Computed values

r2SCAN predicts that Ru_{Au} in purple plague (AuAl₂) in Fm3̄m, #225 (substitution level 1/8) has a substitution energy E_sub of 0.32 eV. r2SCAN predicts that Ti_{Lu} in scheelite-type lutetium orthovanadate in I4₁/a, #88 (substitution level 1/4) has a substitution energy E_sub of 3.23 eV. r2SCAN+rVV10 gives Sb substituting for Cu in SrCuO2 in Cmcm (1 in 8) (remark: doubtful: it includes the strain energy of another functional's geometry) a substitution energy E_sub of 0.11 eV. HSE06 predicts that Cd_{Cu} in AgCu₂I₄ in P4̄2m, #111 (substitution level 1/8) (remark: doubtful: it includes the strain energy of another functional's geometry) has a substitution energy E_sub of -1.70 eV.